Calculated properties

PbSi2Ge3 (space group Imm2) | r²SCAN | near-Fermi-level density of states (DOS, window half-width ≈ 0.4 eV): 0.065 states/eV per atom
In2BAs3 (space group P3m1), neutral As vacancy (next to 1 B), under +3% of biaxial strain in the (0001) plane (on the ordered crystal's own axes), 24-atom cell | GGA-PBE | near-Fermi-level density of states (DOS, window half-width ≈ 0.4 eV): 0.210 states/eV per atom
Pt1 Ru1 (space group P4/mmm), -1.6% biaxial strain in the (001) plane | LDA (VWN) | near-Fermi-level density of states (DOS, window half-width ≈ 0.4 eV): 1.269 states/eV per atom
Al5 Ta3 (space group P4/mmm), neutral v(Ta) center (site 3 of 3), periodic cell with 32 atoms | r²SCAN | near-Fermi-level density of states (DOS, window half-width ≈ 0.4 eV): 0.336 states/eV per atom
CoNi2Cu3 (space group P3m1), Ga substituting for Ni (next to 6 Cu and 6 Ni), 25% Ga | LDA | near-Fermi-level density of states (DOS, window half-width ≈ 0.4 eV): 0.832 states/eV per atom | spin polarization near the Fermi level: -40.76 % | total spin magnetic moment of the cell: 4.157 μ_B | largest local spin magnetic moment μ_spin: 1.571 μ_B
Al1 Hf1 Zr1 (space group Ima2), neutral Hf(Zr) center, periodic cell with 24 atoms | LDA | near-Fermi-level density of states (DOS, window half-width ≈ 0.4 eV): 1.001 states/eV per atom
Re1 S8 W3 (space group Pmm2), Cl(S) center (site 4 of 4), 12.5% Cl doping | r2SCAN+rVV10 | near-Fermi-level density of states (DOS, window half-width ≈ 0.4 eV): 0.172 states/eV per atom
V4ON3 (space group Pm-3m) | LDA | near-Fermi-level density of states (DOS, window half-width ≈ 0.4 eV): 0.843 states/eV per atom | Hill-averaged shear modulus GH: 131.3 GPa | Hill Young's modulus EH: 350.2 GPa | mixing energy relative to VO and VN in the Fm-3m structure: -9.828 meV atom⁻¹ | polycrystalline Poisson's ratio ν (Hill average): 0.334 | longitudinal acoustic velocity (polycrystalline average): 8.990 km s⁻¹
Cu1 S4 Ti2 (space group I4₁/amd), Ga(Cu) center, 1 of 4 replaced | GFN1-xTB (tight binding) | near-Fermi-level density of states (DOS, window half-width ≈ 0.4 eV): 1.176 states/eV per atom
Pd1 Se1 Te1 (space group P3m1), Br(Se) center, 1 of 9 replaced | GGA-PBE | near-Fermi-level density of states (DOS, window half-width ≈ 0.4 eV): 0.451 states/eV per atom
1T-TaSe2 (space group P-3m1), under -3% of biaxial strain in the (0001) plane | LDA | near-Fermi-level density of states (DOS, window half-width ≈ 0.4 eV): 0.435 states/eV per atom
Ti3MoSi4 (space group Pmmm), Fe substituting for Mo, under -1.5% of biaxial strain in the (010) plane (on the ordered crystal's own axes), 1 in 4 | r²SCAN | near-Fermi-level density of states (DOS, window half-width ≈ 0.4 eV): 0.573 states/eV per atom | spin polarization near the Fermi level: 3.17 % | total spin magnetic moment of the cell: 2.519 μ_B | largest local spin magnetic moment μ_spin: 2.401 μ_B